| Compound | System | Method | Remark | Relative enthalpy ΔH at 298 K (isolated reactants taken as zero) [kJ/mol] |
|---|---|---|---|---|
| gas-phase MoO2F2···AlH3 adduct formed prior to ligand exchange to MoH(O)2F and AlH2F | calculated as a singlet | PBE0-D3(BJ)//ωB97X-D3(BJ) | not checked against measurements | -128.3 |
| intermediate in the gas-phase addition of NH3 to WO2Cl2 to form W(NH2O)(OH)Cl2 | singlet, whose only reacting bonds are the old H-N and the new N-O | PW6B95-D3(BJ)//ωB97X-D3(BJ) | not checked against measurements; strong spin-orbit coupling is left out | 370.4 |
| pre-reaction complex for the gas-phase reaction MoOF4 + SiH(OSiH3)3 → MoO(Si(OSiH3)3)F3 + HF | singlet; second reactant: a molecular model of a hydride; surface modeled: silica | PBE0-D3(BJ)//ωB97X-D3(BJ) | not checked against measurements | -50.6 |
| reactant complex (RC) of the protolysis NbI5(g) + N2H4(g) → Nb(NH2NH)I4(g) + HI(g) | calculated as a singlet | PBE0-D3(BJ)//ωB97X-D3(BJ) | not checked against measurements | -110.1 |
| reactant complex of the gas-phase reaction MoO2Br2 + SiH(OSiH3)3 → MoO2(Si(OSiH3)3)Br + HBr | singlet; second reactant: a molecular model of a hydride; surface modeled: silica | PW6B95-D3(BJ)//ωB97X-D3(BJ) | not checked against measurements | -34.6 |
| reactant complex (RC) of the protolysis RhF6(g) + HI(g) → RhF5I(g) + HF(g) | spin-3/2 state | PBE0-D3(BJ)//ωB97X-D3(BJ) | not checked against measurements | -94.1 |
| reactant complex of the gas-phase ligand exchange Ti(N(CH3)2)4 + AlH3 → TiH(N(CH3)2)3 + AlH2(N(CH3)2) | calculated as a singlet | PW6B95-D3(BJ)//ωB97X-D3(BJ) | not checked against measurements | -140.1 |
| an intermediate of the gas-phase ligand exchange TiBr4 + AlCl3 → TiBr3Cl + AlBrCl2 | singlet, with both the old and the new bonds | PBE0-D3(BJ)//ωB97X-D3(BJ) | not checked against measurements | -56.6 |
| reactant complex of the gas-phase reaction Hf(CH3)2Cp2 + HOSiH2OSiH2OH → Hf(OSiH2OSiH2OH)(CH3)2Cp + CpH | singlet; second reactant: a molecular model of a pair of neighbouring silanols; surface modeled: silica | ωB97M-V//ωB97X-D3(BJ) | not checked against measurements | -30.6 |
| intermediate of the gas-phase reaction SiCl3(CH2CH2CH3) + Si(NH2)4 → SiCl2(NH2)(CH2CH2CH3) + SiCl(NH2)3 | singlet, whose only reacting bonds are the old Si-N and the new Si-N, off the path; second reactant: a molecular model of an amino group; surface modeled: silicon nitride | r²SCAN-D4//ωB97X-D3(BJ) | not checked against measurements | -5.7 |
| complex formed between WF6 and Si(NH2)4 in the gas phase before they react to yield W(NH2)F5 and SiF(NH2)3 | singlet; second reactant: a molecular model of an amino group; surface modeled: silicon nitride | r²SCAN-D4//ωB97X-D3(BJ) | not checked against measurements | -50.9 |
| NiCl2···HCl precursor complex on the gas-phase oxidative-addition pathway to NiHCl3 | multiplicity = 3 | PBE0-D3(BJ)//ωB97X-D3(BJ) | not checked against measurements | -37.5 |